DFT results

Task: estimate the GGA-PBEsol result for Y4AsTe3 in Cmmm.
Answer: mass per unit volume 6.22 g/cm^3, energy relative to the most stable decomposition products 21 meV/atom and Fermi-level density of states 0.42 per eV per atom

Task: estimate the r2SCAN meta-GGA result for half-Heusler ScPtBi.
Answer: mass per unit volume 10.92 g/cm^3, energy relative to the most stable decomposition products -166 meV/atom, energy of cohesion 5.05 eV per atom and Fermi-level density of states 0.01 per eV per atom